Calculated properties

With DFT-HSE06, we obtain for K2NiF4-type Ba$_2$O$_4$Zr (at 3 GPa) a theoretical minimum direct band gap of 4.808 eV.
With DFT-HSE06, we obtain for Pb2Cd2SSe3 in Pm (+3.6% shear strain between [001] and [010]) a theoretical minimum direct band gap of 1.141 eV, an elastic strain energy of 2.089 meV per atom and a shear stress τ of 0.718 GPa.
Calculations on CsRbHOCl in P1 with SCAN0 yield a theoretical minimum direct band gap of 5.881 eV.
Calculations on SnGe3SeTe3 in Pm (-1% biaxial strain in the (001) plane) with r2SCAN+rVV10 yield a theoretical minimum direct band gap of 0.541 eV.